| Compound | System | Theory | Remark | Result |
|---|---|---|---|---|
| amorphous InGaZnO4 of low density (5.24 g/cm³) | In atom (neighbours O at 2.01, 2.02, 2.11 and 2.12 Å; nearest metal Ga at 3.24 Å; 2.64 Å from the defect) at interstitial H (charge +1; as a hydroxyl; nearest metals Zn at 2.4 Å, In at 2.6 Å, In at 2.9 Å, In at 3.1 Å and Ga at 3.2 Å) | LAK ΔSCF on r2SCAN geometries | not checked against measurements; a learned potential made the glass; without the cell's charged background, about 0.2 eV higher per unit of positive charge | In 3d BE shift vs. mean In BE of the defect-free film 0.67 eV |
| bare Ru(0001) slab | reaction Ru(chd)(CO)3 → Ru(chd)(CO)2* + CO* (Ru(chd)(CO)3 = tricarbonyl(1,3-cyclohexadiene)ruthenium) at a full inhibitor layer of trimethoxy(propyl)silane (bound by Si(nPr)(OMe)3 → SiC6H15O3* + ½ H2; 1.9 per nm²), less one molecule per cell,, 10 Pa gas pressure, 1.57 nm² cell | transition-state theory on r2SCAN+rVV10 | not checked against measurements; an unconfirmed saddle; with estimated vibrations | log10 of the net rate per site in s⁻¹ at 150 °C, for this reaction in the absence of competing ones 4.2; log10 of the net rate per site in s⁻¹ at 250 °C, for this reaction in the absence of competing ones 4.2; log10 of the net rate per site in s⁻¹ at 350 °C, for this reaction in the absence of competing ones 4.1 |
| β-Si3N4(0001) surface with 6.0 NH2 and 6.0 NH groups per nm² | Cl atom (in Cl3H3MoN2; bonded to Mo; one of 3 alike) of the adsorbed product of the step N-MoCl4* + N2H4 → N-MoCl3(NHNH2)* + HCl (earlier: MoCl5 binds at N-H and loses Cl as HCl), θ = 0.67 nm⁻² | PBEsol ΔSCF on r2SCAN+rVV10 geometries | its lab check passed, but had no case like this; the product may have lower forms | Cl 2p3/2 core-level binding energy (CLBE, from the surface's pre-adsorption vacuum level, aligned to one measured peak) 202.00 eV |
| diffusion of the pair of substitutional Cr and a vacancy on Al sites in bulk corundum Al2O3 | q = -3 e | DFT-PBEsol | not checked against measurements; no finite-size charge correction | Em 2.92 eV |